When Sr4Ti5Si4O22 [C2/m] is calculated with r2SCAN, on the structure from r2SCAN, of the electrons alone, at long wavelengths, the index of refraction computed with r²SCAN is 1.998 and the birefringence calculated with r²SCAN is 0.192.